When the (100) surface of Cu2ZnO3 in Pmmn, No. 59 (7.8 Å film) is calculated with r2SCAN, the surface energy is 0.93 J/m².
We ran HSE06 on the (11-20) surface of HfTa2MoC3 in R3m, No. 160 (7.8 Å film) (remark: doubtful: it includes the strain energy of another functional's geometry) and found that its surface energy is 3.58 J/m².
When the (010) surface of LaZnAl in Pnma (9.3 Å film) is calculated with r2SCAN, the surface energy is 1.15 J/m².
When the (100) surface of Ag7Cu2 in P-1 (9.3 Å film) is calculated with PBEsol, the surface energy is 1.26 J/m².
We ran LDA on the (010) surface of Cd2STe in Pmc21, No. 26 (22.5 Å film) (remark: doubtful: it includes the strain energy of another functional's geometry) and found that its surface energy is 0.41 J/m².
When the (10-10) surface of VIrGa in P-62m, No. 189 (6.2 Å film) is calculated with HISS (remark: doubtful: it includes the strain energy of another functional's geometry), the surface energy is 1.75 J/m².
We ran PBEsol on the (10-10) surface of KTl in P63/mmc, No. 194 (13.9 Å film) and found that its surface energy is 0.36 J/m².
We ran r2SCAN on the (110) surface of PdAuIn2 in Fm-3m (4.7 Å film) and found that its surface energy is 0.61 J/m².